DFT results

Calculations on the oxygen hop in the -1 charge state across the O-Si⁴⁺-O unit at site 39 of amorphous SiO2 sample E (123° and 118° Si-O-Si bridges) with PET-MAD (a learned potential) yield an E_form vs. the atom in crystalline Si and a host of equal charge of 3.97 eV and an energy change ΔE of the diffusion jump of 0.911 eV.